* cubic Al2Au in Fm-3m, #225, shear displacement of 1/2[1-10] across the (110) slip plane, interlayer distance across the slip plane: 2.13 Å: DFT-r2SCAN Burgers vector magnitude of the slip 4.251 Å
* Yb-doped polar orthorhombic HfO2 (Pca2₁) with Yb on 18.8% of cation sites and charge-compensating vacancies on 4.69% of O sites, relaxed lattice parameters and positions (zero stress), one Hf26Yb6O61 SQS, no configurational averaging: r²SCAN+rVV10 (remark: the polar phase is strongly distorted; a more distorted form of the stress-free polar phase is lower) mean Bader net atomic charge on ytterbium 2.21 e, mean Bader net atomic charge on hafnium 2.72 e, mean Bader net atomic charge on oxygen -1.38 e
* single Mo adatom on a pseudomorphic Mo monolayer on W(110): r²SCAN+rVV10 (remark: the added element's arrangement is assumed) nearest-neighbor Mo distance at the saddle point of the minimum-barrier hop 2.33 Å, transition-state height above the clean surface's topmost atom, for the lowest-barrier hop 1.83 Å, Bader charge in the transition state (TS) of the easiest hop -0.08 e, abs(ms) of the adatom from Hirshfeld partitioning, saddle point of the lowest-barrier hop 0.00 Bohr magnetons
* β-Si3N4(0001) surface with 6.0 NH2 and 6.0 NH groups per nm², etch step (*N)2(*NH)Si(NH2) + HI(g) → (*N)2(*NH)SiI + NH3(g) (HI replacing NH2), A = 1.50 nm² per surface cell: HSE06-D3(BJ)//r²SCAN+rVV10 (remark: r2SCAN+rVV10 missed its lab check on barriers; a higher saddle may lie on the way; the saddle covers only a later part of the step; the saddle may be that of another motion) Ea from the initial state of the path 2.04 eV, transition-state energy relative to the separated reactants 0.65 eV
* distorted cubic TaN(100) without adsorbates, C atom (in CHO2; bonded to H and 2 O) of reacted HCOOH (split into CHO2 (on Ta) and H (on N)), adsorbate coverage of 0.65 per nm²: PBEsol ΔSCF on r²SCAN+rVV10 geometries (remark: not checked against measurements; the thin slab distorts; the surface is metastable, as it has a lower form; the slab is probably too thin, so it may be 0.4 eV off; other products may be lower) work-function-corrected C 1s binding-energy shift (φ of the adsorbate-free surface added) relative to C coordinated by H and 2 O in the free HCOOH molecule -4.66 eV
* one Cr atom on free-standing monolayer h-BN with a six-atom hole (one ring) whose 6 rim atoms each carry one H: HSE06+rVV10 on r²SCAN+rVV10 geometries (remark: not checked against measurements) barrier to cross the sheet from its landing position 1.18 eV
* Si, Pt-As pair (Pt_Si–As_Si), charge 0, spin 1/2, about Cs symmetry, nucleus: Si with 4 Si at 2.35 to 2.36 Å, 5.95 Å from the atom with the most spin, mean of 2 alike: DD-PBE0 on HSE06 geometries integrated spin magnetization in the atom's Voronoi volume 0.035 electrons
* CO2* dissociation to CO* + O* on O/Ir(111) with an initial coverage of 9.7 O atoms/nm², lateral cell area: 1.03 nm²: optB88-vdW//rev-vdW-DF2 (remark: the same calculation in rev-vdW-DF2 missed its lab check on clean surfaces' barriers; the layer rearranges into a higher form than its reference, and a lower one may exist; the search may have missed a lower arrangement of the layer) energy barrier for the surface reaction from the adsorbed initial state 1.98 eV, Ea of the reverse step, with the products adsorbed apart as the reference 0.81 eV, apparent activation barrier, referenced to the gas-phase reactant 1.69 eV, ΔETS relative to the clean surface (gas-phase reference for both) 1.36 eV